First-principles data

Mg3Zr (P4/mmm), neutral Mg interstitial, 32-atom cell | DFT (PBEsol) | N(E) within ~0.4 eV of EF: 0.572 states/eV per atom
Ti6GaN (R-3) | PET-MAD-S 1.6 (machine-learned potential) | bulk modulus: 122 GPa